Computed values

1. brannerite-type cadmium metavanadate (C2/m), +3% (010) biaxial strain, out-of-plane dimension fixed: GGA-PBEsol nearest-neighbor distance averaged over all atoms 1.784 angstrom, min. V–1NN distance 1.667 angstrom, longest V–X distance (X = first-shell neighbor) 1.863 angstrom
2. orthorhombic nickel gallium arsenide Ni2GaAs (Pmc21), sheared by +1.5% between the [010] and [001] axes: GGA-PBE nearest-neighbor distance averaged over all atoms 2.362 angstrom, min. Ga–1NN distance 2.383 angstrom, longest Ga–X distance (X = first-shell neighbor) 2.567 angstrom